Calculated properties

Crystal & Symmetry & System & Theory & Result & lab value \\
\hline
BiAlO3 & R3m & +0.75% uniaxial strain along [11-20] & GGA-PBE & cell parameter along the c axis 6.787 Å; volumetric mass density 8.182 g/cm3; mean nearest-neighbour distance 1.958 Å; shortest Bi–neighbor distance in the first coordination shell 2.276 Å; maximum distance from Bi to its first-shell neighbors 2.293 Å; ⟨ε$_{⊥}$⟩ -0.179 % & unstrained BiAlO3 (perovskite, R3c): density 8.201 g/cm³ (from unit-cell volume) \\
Fe$_{2}$PtNi & No. 10 & - & GGA-PBE & lowest zone-centre optic mode frequency (negative when imaginary) 93.74 cm⁻¹ & - \\